optB88-vdW//rev-vdW-DF2 run on CH3C(CH3)CH3 adsorbed on Ru(10-11) (remark: the same calculation in rev-vdW-DF2 missed its lab check) finished: formation energy (against CH4(g) and H2(g)) = 1.90 eV